At the HSE06 on r2SCAN geometries level, an H atom (of a hydroxyl; nearest O at 0.980 and 1.93 Å; its O has Ga at 1.87 Å (which has 4 O), In at 2.22 Å (6 O)) at interstitial H (charge +1; as a hydroxyl; nearest metals Ga at 2.4 Å, In at 2.7 Å, Ga at 2.8 Å, Zn at 2.9 Å and Ga at 2.9 Å) in a-InGaZnO4 (low density, 5.53 g/cc) (remark: such values missed their lab check, which had only other elements; a learned potential made the glass) shows a quadrupole coupling C_Q of ²H of 0.248 MHz and a field-gradient asymmetry η of 0.06.